Calculated properties

| Crystal | Symmetry | Functional | Remark | Enthalpy of formation [eV per atom] |
|---|---|---|---|---|
| NbP | I41md | RPBE | doubtful: it includes the strain energy of another functional's geometry | -1.00 |